First-principles data

We ran r2SCAN+rVV10//rev-vdW-DF2 on the elementary step Ir(acac)(CO)* → Ir(CO)* + acac* over Ir(111) (acac: acetylacetonate) (remark: this method puts whole depositions too far uphill) and found that its reaction energy relative to isolated adsorbed species, without coadsorbate interactions is 0.31 eV.

When cleavage of hydrogen from surface-bound C₂H₅, with C₂H₄ and H both staying adsorbed, on CoSi₂(111) terminated by silicon is calculated with r2SCAN+rVV10//rev-vdW-DF2 (remark: not checked against measurements), the reaction energy relative to isolated adsorbed species, without coadsorbate interactions is 0.30 eV.

When the reaction MoCl5 → MoCl4* + Cl* at a full inhibitor layer of 1,2,4-triazole (bound by triazole → C2H3N3*; 2.6 per nm²), less one molecule per cell, on bare Mo(110) (1.54 nm² cell) is calculated with r2SCAN+rVV10 (remark: not checked against measurements), the reaction energy to the adsorbed products, relative to the separated reactants is -7.42 eV.

We ran rev-vdW-DF2 on r2SCAN+rVV10 geometries on the reaction Hf-O + HCl → Hf-Cl + H-O of one molecule with one Hf-O bond in amorphous HfSiO4 (at one 1.95 Å bond picked for a low product, with the attacked Hf bonded to 6 O, and the leaving O to 2 Hf at an angle of 107° to the bond) (remark: the same calculation in r2SCAN+rVV10 missed its lab check on reaction energies; a learned potential made the glass; other bonds change too; the search is unsure in glasses with a metal; the molecule splits at another bond first; the attacked bond doesn't fully break) and found that its product-state energy with the free molecule plus empty glass as the zero of energy (negative = more stable) is -1.14 eV.

When the reaction CoCp(CO)2* → Co(cyclo[CCHCHCHCH])(CO)2* + H* on Co(0001) is calculated with r2SCAN+rVV10//rev-vdW-DF2 (remark: this method puts whole depositions too far uphill; its magnetic state may differ from rev-vdW-DF2's), the reaction energy relative to isolated adsorbed species, without coadsorbate interactions is -0.01 eV.

When the reaction SiI2CH2CHCH2* → SiICH2CHCH2* + I* on Ni/Si-terminated NiSi(010) (axes b < a < c) is calculated with optB88-vdW//rev-vdW-DF2 (remark: not checked against measurements), the reaction energy relative to isolated adsorbed species, without coadsorbate interactions is -0.20 eV.

We ran r2SCAN+rVV10//rev-vdW-DF2 on the reaction Hacac* → acac* + H* on Cu(111) (Hacac: acetylacetone (enol), acac: acetylacetonate) (remark: not checked against measurements) and found that its reaction energy relative to isolated adsorbed species, without coadsorbate interactions is -0.28 eV.

When the step in which adsorbed CH₃C(C)C(C)CH₃ and adsorbed O react to give adsorbed CH₃C(C)C(C)CH₂ and adsorbed OH on Ru(101̄1) is calculated with r2SCAN+rVV10//rev-vdW-DF2 (remark: not checked against measurements), the reaction energy relative to isolated adsorbed species, without coadsorbate interactions is 0.63 eV.